crystal	space group	system	functional	remark	result
Mg2SiTe4	I-42m	-	GAM	-	lowest ω_opt(Γ) (< 0 if imaginary) 44.68 cm^-1; ⟨ε_∞⟩ 6.133; long-wavelength refractive index n_∞ averaged over polarisation directions 2.477; birefringence (n_e − n_o) 0.042
Mg2In2Se5	P-3m1	-	rev-vdW-DF2	-	lowest ω_opt(Γ) (< 0 if imaginary) 22.57 cm^-1; mean κ_lat (T = 300 K) 3.170 W m-1 K-1; in-plane (⊥ c) lattice thermal conductivity at 300 K 4.340 W m-1 K-1; lattice thermal conductivity parallel to c (300 K) 0.831 W m-1 K-1; directionally averaged lattice thermal conductivity at 300 K without isotope scattering 3.209 W m-1 K-1
IrZn6	Fm-3m	-	DFT (PBEsol)	-	lowest ω_opt(Γ) (< 0 if imaginary) 60.76 cm^-1; electron-phonon coupling parameter 0.524; electronic mean free path ℓ at 300 K 5.424 nm
CsNa2Bi	Pmmn	-	PET-OMAD-S (machine-learned potential)	-	lowest ω_opt(Γ) (< 0 if imaginary) 37.41 cm^-1
SrRu2O6	P-31m	-	GAM	-	lowest ω_opt(Γ) (< 0 if imaginary) 115.4 cm^-1
Al6N5As	P31m	-	DFT (PBEsol)	-	lowest ω_opt(Γ) (< 0 if imaginary) 168.5 cm^-1; ⟨ε_∞⟩ 5.879; long-wavelength refractive index n_∞ averaged over polarisation directions 2.425; birefringence (n_e − n_o) 0.091
GdGa3O6	R3	-2.4% strain applied along the [0001] axis	HSE06 hybrid DFT	-	lowest ω_opt(Γ) (< 0 if imaginary) 126.7 cm^-1
B20 CoSi	-	-1.2% strain applied along the [110] axis	PET-OMat-S (machine-learned potential)	-	lowest ω_opt(Γ) (< 0 if imaginary) 183.0 cm^-1
alpha-GeTe	-	under +0.75% shear between [0001] and [1-100]	DFT (PBEsol)	-	lowest ω_opt(Γ) (< 0 if imaginary) 73.39 cm^-1
AgZnGe	F-43m	-	rev-vdW-DF2	-	lowest ω_opt(Γ) (< 0 if imaginary) 125.0 cm^-1
Mg2PbSe4	I-42m	-	PET-OMat-S (machine-learned potential)	-	lowest ω_opt(Γ) (< 0 if imaginary) 64.03 cm^-1
InGa6P4Sb3	Cm	lattice parameters set to InGa6As4Sb3 values	MACE-MPA-0 (machine-learned potential)	-	lowest ω_opt(Γ) (< 0 if imaginary) 46.70 cm^-1
Pb3Ge5	Amm2	-	PET-OMat-S (machine-learned potential)	doubtful: it relaxed to a cell whose proportions differ from the given one's by over 8%	lowest ω_opt(Γ) (< 0 if imaginary) 14.62 cm^-1
Ag2Zn2AlGaSe6	P1	-	PET-MAD-S 1.6 (machine-learned potential)	-	lowest ω_opt(Γ) (< 0 if imaginary) 37.56 cm^-1
AgAl4	R-3m	+2% uniaxial strain along [11-20]	HSE06 hybrid DFT	-	lowest ω_opt(Γ) (< 0 if imaginary) 73.10 cm^-1
CoNiAl2	P4/mmm	-	r2SCAN meta-GGA	-	lowest ω_opt(Γ) (< 0 if imaginary) 184.1 cm^-1
NaCaP	P-62m	-	DFT (PBEsol)	-	lowest ω_opt(Γ) (< 0 if imaginary) 130.6 cm^-1
Ti3Pd	Pm-3n	-	DFT (PBEsol)	-	lowest ω_opt(Γ) (< 0 if imaginary) 136.8 cm^-1
Cd3Zn2Se2Te3	R3m	+1.5% (0001) biaxial strain	r2SCAN meta-GGA	-	lowest ω_opt(Γ) (< 0 if imaginary) 24.27 cm^-1
SrCu2Ga	C2/m	-	r2SCAN meta-GGA	-	lowest ω_opt(Γ) (< 0 if imaginary) 69.13 cm^-1
In2GaPSb2	P-4m2	lattice parameters set to In2GaAsSb2 values	PET-OMat-S (machine-learned potential)	-	lowest ω_opt(Γ) (< 0 if imaginary) 33.82 cm^-1
Pt3Cd	P-6m2	-	DFT (PBEsol)	-	lowest ω_opt(Γ) (< 0 if imaginary) 37.80 cm^-1; phonon resistivity ρ_ph perpendicular to c at T = 300 K 13.06 micro-ohm cm; ρ_ph(300 K) along c 21.62 micro-ohm cm; electron-phonon coupling parameter 0.482; electronic mean free path ℓ at 300 K 5.786 nm
Pb4ZnSe2Te3	R3m	on the lattice of Pb4CdSe2Te3	HSE06 hybrid DFT	-	lowest ω_opt(Γ) (< 0 if imaginary) -32.84 cm^-1
TaSi2C3	P3m1	-1% uniaxial strain along [0001]	r2SCAN meta-GGA	-	lowest ω_opt(Γ) (< 0 if imaginary) 98.51 cm^-1